First-principles data

C<sub>6</sub>H<sub>6</sub>BrClKNO<sub>3</sub>S in #14 by r²SCAN → bandgap (r2SCAN, SOC not included) 3.21 eV
C<sub>18</sub>H<sub>26</sub>N<sub>4</sub>O<sub>12</sub>Zn in #2 by r²SCAN → bandgap (r2SCAN, SOC not included) 3.13 eV